According to r2SCAN, Ag$_3$PdF$_6$ in Fmmm has a VB1–VB2 splitting in the spin channel of the VBM of 0.04 eV.
At the r2SCAN+rVV10 level, CsAgCdCl$_4$ in P2$_1$/m shows a NN Cd–Cl separation of 2.42 Å, a NN Ag–Cl separation of 2.57 Å and a NN Cs–Cl separation of 3.37 Å.
At the r2SCAN+U level, Cu4Mg2V6O21 in P1 shows a NN V–O separation of 1.64 Å, a NN Cu–O separation of 1.92 Å and a NN Mg–O separation of 1.99 Å.
At the r2SCAN shifted to the HSE06 gap with spin–orbit coupling level, Cs$_4$U$_3$Mo$_3$O$_{20}$ in P1 shows a direct absorption onset at α = 1 μm⁻¹ of 3.79 eV, a computed absorption onset relative to the band gap of 0.02 eV, a direct absorption onset at α = 10 μm⁻¹ of 4.62 eV, a direct absorption coefficient at 589 nm of 0.00 per μm and an ideal solar cell efficiency for a 0.5 μm thick absorber with direct absorption only of 0.3 %.
According to r2SCAN, Ti$_5$Fe$_7$ in P$\bar{3}$m1 has a N(E$_F$) of 0.60 per eV per atom.
According to r2SCAN, the 197Au Mössbauer spectrum of CsCl-type LiAu in Pm-3m has a quadrupole splitting ΔE$_Q$ of Au of 0.00 mm/s.
According to r2SCAN, EuH2 in P63/mmc has a Eu-site V$_{zz}$ of 17.6 ×10²¹ V/m², an asymmetry parameter η of the Eu EFG tensor of 0.00, a Eu quadrupolar coupling magnitude of 383 MHz and a Eu NQR frequency ν$_{NQR}$ (highest line) of 115 MHz.
According to r2SCAN, ScZr$_3$Pt$_2$ in Pmc2$_1$ has a computed SOC-corrected band gap of 0.00 eV.